YSiO (R-3m) was studied in HSE06, where its calculated direct band gap equals 1.55 eV and its calculated electronic band gap E_g with SOC included equals 1.16 eV.
CuFeCrO4 (P4122) was studied in r2SCAN+U, where its calculated direct band gap equals 0.68 eV.